Simulation summary

Within r²SCAN+rVV10, P21/m PbTi3O7(101) on P63/m LaBr3(10-10) is found to have an interface separation energy of 0.48 J/m2, a shortest interatomic distance across the interface of 2.29 Å and a potential step due to the interface dipole of -0.94 eV.

Within r²SCAN with HSE06 band edges, a Nb<sub>3</sub>Au<sub>2</sub>/SiGe(100) stack (remark: this method failed its lab check) is found to have an electron injection barrier of 0.50 eV and a hole injection barrier of 0.53 eV.

β-(In<sub>x</sub>Ga<sub>1−x</sub>)<sub>2</sub>O<sub>3</sub> (x = 0.25)/β-Al<sub>0.25</sub>In<sub>0.5</sub>Ga<sub>1.25</sub>O<sub>3</sub>, pseudomorphic on β-Al<sub>0.25</sub>In<sub>0.5</sub>Ga<sub>1.25</sub>O<sub>3</sub>(010) was studied in a dielectric-dependent hybrid + SOC, where its conduction band step from β-In<sub>0.5</sub>Ga<sub>1.5</sub>O<sub>3</sub> to β-Al<sub>0.25</sub>In<sub>0.5</sub>Ga<sub>1.25</sub>O<sub>3</sub> equals 0.193 eV, its calculated E<sub>g</sub>(β-In<sub>0.5</sub>Ga<sub>1.5</sub>O<sub>3</sub>) equals 4.416 eV and its calculated E<sub>g</sub>(β-Al<sub>0.25</sub>In<sub>0.5</sub>Ga<sub>1.25</sub>O<sub>3</sub>) equals 4.544 eV.

LaSi on AlGaAs2(001) was studied in r²SCAN with HSE06 band edges (remark: this method failed a lab check: a barrier's change between two contacts on one III–V crystal; this method failed a lab check: a barrier's change between two nitrides or other such compounds on Si or Ge), where its electron injection barrier equals 0.50 eV and its hole injection barrier equals 1.23 eV.

AlN(10-10)/RuAl(100) was studied in r²SCAN+rVV10 (remark: an idealized interface; this method failed its lab check), where its frozen-ion A/C of the interface equals -2.1 m²/F and its ΔEOT in the optical (ion-clamped) limit equals -0.7 Å.

Si-site Al at the interface of TiSi<sub>2</sub>(111) (C54 structure) with silicon (001) (1.12×10¹⁴ per cm²) was studied in HSE06 (remark: an idealized interface; the same calculation in r2SCAN failed its lab check), where its n-type SBH modulation by the interfacial dopant, relative to the undoped contact equals 0.03 eV.

Within r²SCAN+rVV10 with HSE06 band edges, VS<sub>2</sub>/TiS<sub>3</sub> monolayer (remark: this method failed a lab check: a barrier's change between two contacts, against spectra) is found to have an electron injection barrier of 0.83 eV and a hole injection barrier of 0.285 eV.

Within r²SCAN+rVV10 with HSE06 band edges, FeNi<sub>3</sub>(111) on NiTiO<sub>3</sub>(0001) (remark: this method failed a lab check: a barrier's change between two metals on one substrate) is found to have an electron injection barrier of 1.17 eV and a hole injection barrier of 3.00 eV.

V<sub>3</sub>Ge(100) on Ba<sub>2</sub>OTe(001) was studied in r²SCAN+rVV10 with HSE06 band edges (remark: this method failed a lab check: a barrier's change between two metals on one substrate), where its electron injection barrier equals 0.22 eV and its hole injection barrier equals 2.19 eV.

Ti<sub>3</sub>SiC<sub>2</sub>(0001)/LaNbO<sub>4</sub>(110) was studied in r²SCAN+rVV10, where its shortest interatomic distance across the interface equals 1.95 Å and its potential step due to the interface dipole equals 3.40 eV.

Within r²SCAN+rVV10 with HSE06 band edges, Ag<sub>2</sub>BaGeS<sub>4</sub>(110)/t-ZrO<sub>2</sub>(100) is found to have a valence band step from ZrO<sub>2</sub> to Ag<sub>2</sub>BaGeS<sub>4</sub> of 3.01 eV and a conduction band step from ZrO<sub>2</sub> to Ag<sub>2</sub>BaGeS<sub>4</sub> of -1.06 eV.

a NiBi<sub>2</sub>/GaN(10-10) stack was studied in r²SCAN with HSE06 band edges (remark: this method failed its lab check), where its electron injection barrier equals 1.16 eV and its hole injection barrier equals 1.99 eV.